Computed values

With HSE, we obtain for BaCaRu2O6 (Imm2) a highest spin moment of any atom of 1.087 μ_B.
Calculations on chromium nickel phosphide (Cr$_2$Ni$_6$P$_3$) (No. 59) with GGA-PBE yield a highest spin moment of any atom of 1.800 μ_B.
With TPSS, we obtain for strontium hafnium manganese oxide (Sr$_2$HfMnO$_6$) (No. 123) (remark: not the ground state) a highest spin moment of any atom of 2.532 μ_B.
Calculations on lithium cobalt oxide (LiCo$_3$O$_6$) (No. 12) (+2% biaxial strain in the (001) plane) with r²SCAN yield a highest spin moment of any atom of 0.581 μ_B.
Calculations on lanthanum titanium bismuth oxide (La$_2$TiBiO$_6$) (No. 146) (at 4 GPa) with HSE yield a highest spin moment of any atom of 0.106 μ_B.
With GGA-PBEsol, we obtain for vanadium sulfide (VS) (No. 63) (on the lattice of VSe) a highest spin moment of any atom of 2.049 μ_B.
Calculations on Pb2TiTaO6 (P4/mmm) (-0.5% uniaxial strain along [100]) with TPSS (remark: doubtful) yield a highest spin moment of any atom of 0.440 μ_B.
Calculations on iron niobium oxide (FeNbO$_4$) (No. 65) (+2% biaxial strain in the (001) plane) with GGA-PBEsol (remark: not the ground state) yield a highest spin moment of any atom of 3.732 μ_B, an E$_{strained}$ − E$_{unstrained}$ of 8.732 meV/atom and an average in-plane stress (σ$_{xx}$ + σ$_{yy}$)/2 (tensile > 0) of 6.191 GPa.
Calculations on vanadium chloride (VCl$_2$) (No. 12) with WC yield a highest spin moment of any atom of 2.354 μ_B.
Calculations on copper lead fluoride (CuPbF$_6$) (No. 2) (+0.75% shear strain between [001] and [100]) with HSEsol yield a highest spin moment of any atom of 0.849 μ_B.
With GGA-PBEsol, we obtain for BaFe2TiO6 (R3) a highest spin moment of any atom of 3.621 μ_B.
With RPBE+U, we obtain for calcium chromium chloride (CaCrCl$_5$) (No. 15) (spins ferromagnetic) a highest spin moment of any atom of 3.032 μ_B.